With DFT (PBEsol), we obtain for CaIr2Zn4 (I4/mmm) an energy of formation of -0.3 eV per atom.